Simulation summary

Within r2SCAN+U, K₂SrNp₂O₇ in No. 139 is found to have a computed E_g of 1.33 eV.

Within HSE06, Mg₉Fe₃Al₈Si₁₂O₄₈ in No. 1 is found to have a computed E_g of 4.11 eV.

argyrodite-type Cu₇PS₆ in No. 198 was studied in HSE06, where its computed E_g equals 1.91 eV.

Within HSE06, LiSH·H₂O in No. 12 is found to have a computed E_g of 5.50 eV.

Within HSE06, EuMnTeO6 in P312 is found to have a computed E_g of 0.89 eV.

Gd₂SiCl₂ in No. 164 was studied in HSE06, where its computed E_g equals 0.31 eV.

Within HSE06, CsAgMgBr₄ in No. 11 is found to have a computed E_g of 3.97 eV.

Within HSE06, PbHoCuSe₃ in No. 62 (remark: 4f levels left out) is found to have a computed E_g of 2.05 eV.

Within HSE06, BaYBO₄ in No. 11 is found to have a computed E_g of 6.21 eV.

C8H10MnN4O6 in P21/c was studied in HSE06, where its computed E_g equals 3.99 eV.

Within r2SCAN, RbKGa₂F₈ in No. 82 is found to have a computed E_g of 6.71 eV.

KEuCu₂F₈ in No. 97 was studied in HSE06, where its computed E_g equals 4.02 eV.